{"compound": "ScHf₃Pt₁₂", "space_group": "P4/mmm, No. 123", "system": "neutral platinum-site vacancy (VPt) (site 2 of 5), 32 atoms per supercell", "method": "r²SCAN", "average displacement of first-nearest-neighbor atoms away from the defect site [angstrom]": -0.028, "largest displacement of a host atom [angstrom]": 0.051}
{"compound": "ZrRhCuSi₂", "space_group": "I4̄m2, No. 119", "system": "neutral antisite zirconium on the rhodium sublattice (ZrRh), 25 atoms per supercell", "method": "r²SCAN", "average displacement of first-nearest-neighbor atoms away from the defect site [angstrom]": 0.106, "largest displacement of a host atom [angstrom]": 0.191}
{"compound": "Ta₄NbV₃C₈", "space_group": "Pmm2, No. 25", "system": "neutral tantalum-site vacancy (v_Ta) (site 1 of 3), 32 atoms per supercell", "method": "r²SCAN", "average displacement of first-nearest-neighbor atoms away from the defect site [angstrom]": 0.011, "largest displacement of a host atom [angstrom]": 0.156}
{"compound": "MnPd₃", "space_group": "P6₃/mmc, No. 194", "system": "neutral antisite palladium on the manganese sublattice (PdMn), 24 atoms per supercell", "method": "r²SCAN", "average displacement of first-nearest-neighbor atoms away from the defect site [angstrom]": 0.007, "largest displacement of a host atom [angstrom]": 0.022}
{"compound": "PtNi6AgAl8", "space_group": "Cmmm", "system": "neutral Ni vacancy (site 3 of 3), 32-atom cell", "method": "r²SCAN", "average displacement of first-nearest-neighbor atoms away from the defect site [angstrom]": -0.065, "largest displacement of a host atom [angstrom]": 0.272}
{"compound": "HfZr₃Ta₂N₆", "space_group": "Cm, No. 8", "system": "neutral antisite zirconium on the tantalum sublattice (ZrTa) (site 2 of 2), 36 atoms per supercell", "method": "r²SCAN", "average displacement of first-nearest-neighbor atoms away from the defect site [angstrom]": 0.058, "largest displacement of a host atom [angstrom]": 0.071}
{"compound": "InGa₃Al₂P₆", "space_group": "C222, No. 21", "system": "neutral antisite gallium on the aluminum sublattice (GaAl), 24 atoms per supercell", "method": "r²SCAN", "average displacement of first-nearest-neighbor atoms away from the defect site [angstrom]": 0.000, "largest displacement of a host atom [angstrom]": 0.005}
{"compound": "Hf2Zr3N4", "space_group": "P-3m1", "system": "neutral Zr vacancy (3-fold site), 36-atom cell", "method": "r²SCAN", "average displacement of first-nearest-neighbor atoms away from the defect site [angstrom]": 0.080, "largest displacement of a host atom [angstrom]": 0.114}
{"compound": "MgZr₃Rh₄", "space_group": "R3̄m, No. 166", "system": "neutral magnesium-site vacancy (VMg), 32 atoms per supercell", "method": "r²SCAN", "average displacement of first-nearest-neighbor atoms away from the defect site [angstrom]": 0.000, "largest displacement of a host atom [angstrom]": 0.079}
{"compound": "LaRuCoB₂", "space_group": "I4̄m2, No. 119", "system": "neutral boron-site vacancy (VB), 25 atoms per supercell", "method": "r²SCAN", "average displacement of first-nearest-neighbor atoms away from the defect site [angstrom]": -0.043, "largest displacement of a host atom [angstrom]": 0.216}
{"compound": "Pd₂CuSn", "space_group": "P4/mmm, No. 123", "system": "neutral antisite tin on the copper sublattice (SnCu), 32 atoms per supercell", "method": "r²SCAN", "average displacement of first-nearest-neighbor atoms away from the defect site [angstrom]": 0.076, "largest displacement of a host atom [angstrom]": 0.179}
{"compound": "Sr3Fe2O4Cl2", "space_group": "I4/mmm", "system": "neutral Sr vacancy (8-fold site), 33-atom cell", "method": "r²SCAN", "average displacement of first-nearest-neighbor atoms away from the defect site [angstrom]": 0.047, "largest displacement of a host atom [angstrom]": 0.218}
{"compound": "TiTaIr₂Co₄", "space_group": "Pmm2, No. 25", "system": "neutral antisite cobalt on the titanium sublattice (CoTi), 32 atoms per supercell", "method": "GGA-PBEsol", "average displacement of first-nearest-neighbor atoms away from the defect site [angstrom]": -0.041, "largest displacement of a host atom [angstrom]": 0.052}
{"compound": "BaCa2LaNi", "space_group": "P4/mmm", "system": "neutral Ni vacancy, 30-atom cell", "method": "r²SCAN", "average displacement of first-nearest-neighbor atoms away from the defect site [angstrom]": 0.078, "largest displacement of a host atom [angstrom]": 0.150}
{"compound": "LaZrPd₆", "space_group": "P4/mmm, No. 123", "system": "neutral palladium-site vacancy (VPd) (next to 8 Pd and 4 Zr), 32 atoms per supercell", "method": "r²SCAN", "average displacement of first-nearest-neighbor atoms away from the defect site [angstrom]": -0.041, "largest displacement of a host atom [angstrom]": 0.060}
{"compound": "Ir3Pt", "space_group": "P4/mmm", "system": "neutral Pt vacancy, 48-atom cell", "method": "r²SCAN", "average displacement of first-nearest-neighbor atoms away from the defect site [angstrom]": -0.060, "largest displacement of a host atom [angstrom]": 0.128}
{"compound": "ZnGa2SnO6", "space_group": "P-3m1", "system": "neutral Sn-on-Ga antisite, 40-atom cell", "method": "r²SCAN", "average displacement of first-nearest-neighbor atoms away from the defect site [angstrom]": 0.108, "largest displacement of a host atom [angstrom]": 0.152}
{"compound": "Ca₆Pd₅Ag", "space_group": "Cmmm, No. 65", "system": "neutral calcium-site vacancy (VCa) (next to 2 Ag, 6 Ca and 6 Pd), 36 atoms per supercell", "method": "r²SCAN", "average displacement of first-nearest-neighbor atoms away from the defect site [angstrom]": -0.316, "largest displacement of a host atom [angstrom]": 2.943}
{"compound": "Sc₄SiAsS₂", "space_group": "P2/m, No. 10", "system": "neutral silicon-site vacancy (VSi), 32 atoms per supercell", "method": "r²SCAN", "average displacement of first-nearest-neighbor atoms away from the defect site [angstrom]": 0.088, "largest displacement of a host atom [angstrom]": 0.113}
{"compound": "Zr₂TiIn", "space_group": "P4/mmm, No. 123", "system": "neutral zirconium-site vacancy (VZr), 32 atoms per supercell", "method": "r²SCAN", "average displacement of first-nearest-neighbor atoms away from the defect site [angstrom]": -0.030, "largest displacement of a host atom [angstrom]": 0.069}
{"compound": "Hg₂Zn₄SeTe₅", "space_group": "P3m1, No. 156", "system": "neutral tellurium-site vacancy (VTe) (site 2 of 5), 48 atoms per supercell", "method": "HSE06", "average displacement of first-nearest-neighbor atoms away from the defect site [angstrom]": -0.357, "largest displacement of a host atom [angstrom]": 0.708}
{"compound": "MgIrZn", "space_group": "C2/m, No. 12", "system": "neutral antisite zinc on the magnesium sublattice (ZnMg), 36 atoms per supercell", "method": "r²SCAN", "average displacement of first-nearest-neighbor atoms away from the defect site [angstrom]": -0.015, "largest displacement of a host atom [angstrom]": 0.055}
{"compound": "Pd₅SnSe", "space_group": "P4/mmm, No. 123", "system": "neutral antisite tin on the palladium sublattice (SnPd) (11-fold site), 28 atoms per supercell", "method": "r²SCAN", "average displacement of first-nearest-neighbor atoms away from the defect site [angstrom]": 0.006, "largest displacement of a host atom [angstrom]": 0.389}
{"compound": "KCr₃O₈", "space_group": "P1̄, No. 2", "system": "neutral oxygen-site vacancy (VO) (site 2 of 3), 36 atoms per supercell", "method": "HSE06", "average displacement of first-nearest-neighbor atoms away from the defect site [angstrom]": 0.858, "largest displacement of a host atom [angstrom]": 0.869}